formula & system & theory & remark & Fermi contact term of the ¹H hyperfine interaction [MHz] & A$_{min}$(¹H) (hyperfine principal value of smallest magnitude) [MHz] & principal hyperfine parameter A$_{ii}$ of ¹H (second largest in magnitude) [MHz] & ¹H A-tensor principal value (largest by absolute value) [MHz] \\
\hline
InGaZnO$_{4}$ (amorphous, low density, 5.53 g/cm³) & H atom (neighbours Zn at 1.79 Å (which has 4 O), In at 2.43 Å (5 O); nearest O at 2.14 and 2.25 Å) with the most spin in its sphere at interstitial H (charge 0; as H on metal; nearest metals Zn at 1.8 Å, In at 2.4 Å, Zn at 2.5 Å, In at 2.9 Å and Ga at 3.2 Å) & LAK on r2SCAN geometries & a learned potential made the glass; this form is never the stable one in HSE06 & 1004 & 999 & 1005 & 1008 \\